B2 Ga1 In4 Sb7 (Imm2) by MACE-MPA-0 (machine-learned potential) => compression modulus 48 GPa
Ag1 Ga1 Pd1 Pt1 (P4mm) by PBEsol => compression modulus 174 GPa
Ag3Mn3VSe8 (R-3m) by r2SCAN => compression modulus 62 GPa
Cd2 Hg1 Te4 Zn1 (Cm) by Stillinger-Weber (force field) => compression modulus 45 GPa
N8 Si5 Sn1 (F-43m) by PBEsol => compression modulus 275 GPa
Mo1 Nb2 Ni1 (Fm-3m), constrained to the Nb2MoRu lattice by SOGGA11 => compression modulus 169 GPa
Al3 Fe1 Ir4 (P4/mmm) by HSE06 => compression modulus 253 GPa
Be1 Cu2 Pb1 Se4 (Ama2) by MACE-MPA-0 (machine-learned potential) => compression modulus 53 GPa
CuInSn2O6 (R3) by MACE-MPA-0 (machine-learned potential) => compression modulus 113 GPa
Al1 Gd1 Pd1 (Pnma) by PET-OMat-S (machine-learned potential) => compression modulus 86 GPa
Co1 Fe3 Ni4 Pt4 (Pmm2) by PET-OMat-S (machine-learned potential) => compression modulus 110 GPa
In1 S2 Sc1 (P-3m1) by r2SCAN => compression modulus 52 GPa